{"formula": "AlCs6Sb3", "sg": "P2_1/m, monoclinic", "case": "(010) face, 12.9 Å thick film", "xc": "HSE12s", "E_vac − E_VBM [eV]": 2.3}
{"formula": "NiTlO3", "sg": "Pnma, orthorhombic", "case": "(001) face, 10.4 Å thick film", "xc": "GGA-PBEsol", "remark": "doubtful", "surface energy per unit area [J m⁻²]": 1.0}